| compound | symmetry | case | method | remark | result |
|---|---|---|---|---|---|
| ZrRuIn | - | (010)-cut slab, about 12 Å thick ({001} on the underlying tetragonal axes), with Cd for the outermost In | DFT-PBEsol | - | mean nearest-neighbor separation 2.707 angstrom; separation of the outermost nuclei along the surface normal 9.447 angstrom; first-neighbor distance from a substitutional site to the film's host atoms 2.802 angstrom |
| (10-10)-oriented Mg2Sc3Pd4 surface | #164 | 7.9 Å film | DFT-r2SCAN | - | mean nearest-neighbor separation 2.690 angstrom; film thickness t from the outermost nuclear positions 6.582 angstrom; shortest interatomic distance 2.630 angstrom |
| VRuCoGa | F-43m | (110) surface, 8.2 Å film | DFT-r2SCAN | doubtful | mean nearest-neighbor separation 2.433 angstrom; film thickness t from the outermost nuclear positions 6.671 angstrom; shortest interatomic distance 2.340 angstrom |
| (100)-oriented Ti2WSi2 surface | #127 | 9.7 Å film | DFT-r2SCAN | - | mean nearest-neighbor separation 2.483 angstrom; film thickness t from the outermost nuclear positions 8.475 angstrom; shortest interatomic distance 2.368 angstrom |